an H interstitial near the interface of pseudomorphic Al$_{0.5}$Ga$_{0.5}$N with GaN(0001) (interface 1 (Ga-polar (0001) GaN vs Al$_{0.5}$Ga$_{0.5}$N), 6.3 Å into Al$_{0.5}$Ga$_{0.5}$N, nearest neighbours 1 Ga + 1 N for charge +1, 2 Al + 1 Ga for charge -1) was studied in HSE06 (remark: one site in one model; one charge is only metastable; the H stays a proton, with its electrons on the stack's own atoms; this method missed its lab check; includes rebonding), where its position of the vertical 0 → +1 level above the top of the valence band of GaN equals 2.48 eV, its Franck-Condon shift in the final state of the 0 → +1 charge transition equals 1.20 eV and its ΔQ between the relaxed geometries of charge states +1 and 0 equals 7.1 amu^½ Å.